First-principles data

PdNi2B(0 0 1) (Cmcm, no. 63), 13.3 Å film / HSE06 (remark: doubtful: it includes the strain energy of another functional's geometry) / surface formation energy 1.92 J/m^2